DFT results

At the GGA-PBEsol level, a PdMg3(1 1 1) slab [Pm-3m, #221] (12.0 Å thick film) shows a mean distance to the nearest neighbour of 2.838 Å, a distance between the film's outermost nuclei of 9.749 Å and a shortest distance between two atoms of 2.728 Å.
According to GGA-PBEsol, an ordered Ga0.8Al0.2P0.2As0.8(0 1 0) slab [Cm, #8] (7.9 Å thick film) has a mean distance to the nearest neighbour of 2.396 Å, a distance between the film's outermost nuclei of 6.551 Å and a shortest distance between two atoms of 2.328 Å.
According to r²SCAN, a CoNi2Si6(1 0 0) slab [Immm, #71] (5.7 Å thick film) has a mean distance to the nearest neighbour of 2.287 Å, a distance between the film's outermost nuclei of 3.827 Å and a shortest distance between two atoms of 2.254 Å.
At the GGA-PBE level, a Sc5InN6(1 0 0) slab [C2/m, #12] (13.7 Å thick film) shows a mean distance to the nearest neighbour of 2.230 Å, a distance between the film's outermost nuclei of 11.49 Å and a shortest distance between two atoms of 2.203 Å.
According to GGA-PBEsol, the (1 0 1) surface of lithium magnesium nitride (LiMgN) [P42/mmc, #131] (11.5 Å thick film) has a mean distance to the nearest neighbour of 2.088 Å, a distance between the film's outermost nuclei of 10.09 Å and a shortest distance between two atoms of 2.044 Å.
At the GGA-PBE level, the (100) surface of IrNiSi2 [Pmn21] (7.0 Å film) shows a mean distance to the nearest neighbour of 2.308 Å, a distance between the film's outermost nuclei of 5.109 Å and a shortest distance between two atoms of 2.245 Å.
According to GGA-PBEsol, the (11-20) surface of TiAl [P-6m2] (7.1 Å film) has a mean distance to the nearest neighbour of 2.724 Å, a distance between the film's outermost nuclei of 5.503 Å and a shortest distance between two atoms of 2.688 Å.
According to PBE+D3(BJ), a sheet of 1T-TaS2 [P-3m1] (5 layers) has a mean distance to the nearest neighbour of 2.466 Å, a height between the outermost atoms of 26.27 Å and a mean spacing of the layers of 5.792 Å.